At the RPBE ΔSCF on r2SCAN+rVV10 geometries level, a surface Ta atom (bonded to 5 N, and to Cl and Mo of the adsorbate; 0.4 Å below the adsorbate-free surface's top heavy atom) beside intact adsorbed MoOCl4 on clean (100) facet of the cubic polymorph of TaN (distorted structure) (coverage 0.65 × 10¹⁴ cm⁻²) (remark: its lab check passed, but had no case like this; the thin slab distorts; the surface is metastable, as it has a lower form; partly dissociated, with a bond stretched by over 18%; the slab is probably too thin, so it may be 0.4 eV off; at best metastable, as a reacted form is lower) shows a Ta 4f7/2 CLS relative to the substrate component of 0.08 eV.